Simulation summary

compound  space group  system  method  remark  energy of substitution [eV]
Cu3Au-type TiPt$_{3}$  -  $\mathrm{Zn_{Ti}}$, 1 out of 8  r²SCAN+SOC  doubtful  1.20
M-type lutetium tantalate  C2/c  $\mathrm{Co_{Ta}}$, 1 out of 4  r²SCAN+rVV10  -  9.48
TaNi  P6$_{3}$/mmc  $\mathrm{Ag_{Ni}}$, 1 out of 18  r²SCAN+rVV10  -  1.85
Zn4SSe3  P-43m  Sb substituting for S, 1 in 4  PET-OMat-S (machine-learned potential)  -  2.43